{"formula": "Eu3GaO", "sg": "Imma", "case": "(121) surface", "xc": "RPBE", "adsorption energy of whole N2 in RPBE [eV]": -0.50}
{"formula": "Zn32S31 (zinc sulfide)", "sg": "P-43m, cubic", "xc": "DFT (r2SCAN)", "density [g/cm³]": 4.17, "energy above competing phases [meV/atom]": 33, "cohesive energy [eV/atom]": 3.13}